{"formula": "orthorhombic GaAu₂Ag₂", "sg": "Cmcm", "xc": "r2SCAN", "bandgap calculated with spin–orbit coupling (SOC) [eV]": 0.00}
{"formula": "monoclinic Fe₂AgBr₈", "sg": "C2/m", "xc": "r²SCAN+U+rVV10", "volume per atom [Å³/atom]": 30}
{"formula": "orthorhombic In₃Ag₂Ba₃", "sg": "Cmcm", "xc": "r2SCAN", "density of states at the Fermi level [per eV per atom]": 0.83}
{"formula": "K5InBr6", "sg": "C2/m", "xc": "r²SCAN+SOC", "hole-band spin splitting [meV]": 0.00, "valence-band spin-splitting strength αv [eV Å]": 0.00, "CB spin splitting [meV]": 0.00, "CB spin-splitting coefficient α [eV Å]": 0.00}
{"formula": "KUBr6", "sg": "Cc", "xc": "HSE06", "calculated direct band gap [eV]": 2.93}
{"formula": "MgZr2Rh4Zn", "sg": "R-3m", "xc": "r2SCAN", "E_f [eV per atom]": -0.8}
{"formula": "tetragonal Sn₈AuLa₂", "sg": "P4/mmm", "xc": "r2SCAN", "volume per atom [Å³/atom]": 27}
{"formula": "rhombohedral ordered AuGa₀.₅Al₀.₅", "sg": "R3m", "xc": "r2SCAN", "average Bader volume of Au [Å^3]": 25.4, "average Bader volume of Ga [Å^3]": 14.4, "average Bader volume of Al [Å^3]": 7.1}